Computed values

When the ligand transfer F* + Al(NMe2)3 → NMe2* + AlF(NMe2)2, which hands NMe2 to the added Al atom (originally bonded to 5 F) on α-AlF3 (01-12) surface with one additional AlF3 unit on it (1.92 nm² slab cell) is calculated with HSE06-D3(BJ)//r2SCAN+rVV10 (remark: not checked against measurements), the energy of the most strongly bound state found relative to the separated reactants is -2.91 eV.
We ran r2SCAN+rVV10 on the ligand transfer F* + SiCl(CH3)3 → Cl* + SiF(CH3)3, which hands Cl to a top Al atom (originally bonded to 4 F and 2 O) on non-crystalline AlOF (1.39 nm² slab cell) (remark: not checked against measurements; one site of one small amorphous model; the starting site has a lower form) and found that its energy of the most strongly bound state found relative to the separated reactants is -1.56 eV and its ΔE_r from the lowest-energy bound state found to the separated products is 1.49 eV.
When the ligand transfer F* + SiHCl(CH3)2 → H* + SiFCl(CH3)2, which hands H to a top Al atom (originally bonded to 2 O and 2 F) on fluorinated α-phase Al2O3(0001) with 10.2 F per square nanometre (1.37 nm² slab cell) is calculated with r2SCAN+rVV10 (remark: not checked against measurements; the starting site has a lower form), the energy of the most strongly bound state found relative to the separated reactants is -0.66 eV and the ΔE_r from the lowest-energy bound state found to the separated products is 0.91 eV.
We ran r2SCAN+rVV10 on the ligand transfer F* + TiCl4 → Cl* + TiFCl3, which hands Cl to a top Sc atom (originally bonded to 6 F) on ScF3(100) (6-fold coordinated site) (1.62 nm² slab cell) (remark: not checked against measurements) and found that its energy of the most strongly bound state found relative to the separated reactants is -1.99 eV and its ΔE_r from the lowest-energy bound state found to the separated products is 1.82 eV.
When the ligand transfer F* + SiHCl(CH3)2 → H* + SiFCl(CH3)2, which hands H to a top Ga atom (originally bonded to 5 F) on GaF3(01-12) slab at its fivefold-coordinated site (2.01 nm² slab cell) is calculated with rev-vdW-DF2//r2SCAN+rVV10 (remark: not checked against measurements), the energy of the most strongly bound state found relative to the separated reactants is -1.39 eV and the ΔE_r from the lowest-energy bound state found to the separated products is 1.10 eV.
When the ligand transfer F* + TaCl5 → Cl* + TaFCl4, which hands Cl to a top Zn atom (originally bonded to 4 F and 1 O) on (10-10) surface of fluorinated wurtzite-type ZnO, 11.9 F atoms/nm² (1.34 nm² slab cell) is calculated with r2SCAN+rVV10 (remark: not checked against measurements; the surface is metastable, as it has a lower form), the energy of the most strongly bound state found relative to the separated reactants is -2.62 eV and the ΔE_r from the lowest-energy bound state found to the separated products is 1.78 eV.
We ran rev-vdW-DF2//r2SCAN+rVV10 on the ligand transfer F* + SiCl2(CH3)2 → Cl* + SiFCl(CH3)2, which hands Cl to a top In atom (originally bonded to 6 F) on InF3 (01-12) (1.17 nm² slab cell) (remark: not checked against measurements) and found that its energy of the most strongly bound state found relative to the separated reactants is -1.25 eV and its ΔE_r from the lowest-energy bound state found to the separated products is 0.48 eV.
We ran RPBE//r2SCAN+rVV10 on the ligand transfer F* + BCl3 → Cl* + BFCl2, which hands Cl to the added Hf atom (originally bonded to 6 F) on HfF4(100) with one added HfF4 unit (1.52 nm² cell) (remark: not checked against measurements) and found that its energy of the most strongly bound state found relative to the separated reactants is 0.24 eV and its ΔE_r from the lowest-energy bound state found to the separated products is -0.42 eV.